{"compound": "In2Zr6N", "space_group": "Fm-3m, no. 225", "method": "r²SCAN", "R at λ = 450 nm [%]": 55, "R at λ = 550 nm [%]": 49, "R at λ = 633 nm [%]": 44, "R at λ = 650 nm [%]": 43}